Computed values

Within HISS, N substituting for O (site 4 of 5) in NaNb3O8 (Pmmn) (1 in 32) is found to have a calculated max. energy gap near E<sub>F</sub> of 3.872 eV, a calculated gap between the highest occupied and lowest unoccupied levels of 3.872 eV, a total spin moment per cell of 1 μ_B and a largest local magnetic moment (spin contribution) of 0.737 μ_B.
Within HSE06, a Ga<sub>4</sub>Ba(1 0 0) slab (I4/mmm) (6.8 Å film) (remark: doubtful: it includes the strain energy of another functional's geometry) is found to have a surface energy σ of 0.8 J/m2.